C15H11F3N2O2Pd in Cc by r2SCAN+rVV10 => average Bader charge of N -1.31 e, average Bader charge of H 0.09 e, average Bader charge of Pd 0.73 e, average Bader charge of C 0.36 e, average Bader charge of O -1.24 e, average Bader charge of F -0.68 e
CuC2S2O6F6 in P-1 by r2SCAN+rVV10 => average Bader charge of Cu 1.38 e, average Bader charge of C 1.91 e, average Bader charge of S 3.44 e, average Bader charge of O -1.35 e, average Bader charge of F -0.66 e